Calculated properties

At the r²SCAN level, an O atom (bonded to 2 In, 1 Ga and 1 Zn at 1.88 to 2.23 Å) in amorphous InGaZnO4 (defect-free, quenched sample 2) (remark: such values missed their lab check; a learned potential made the glass) shows a C_Q (e²qQ/h) of ¹⁷O of -2.20 MHz and a quadrupolar asymmetry parameter η$_Q$ of 0.19.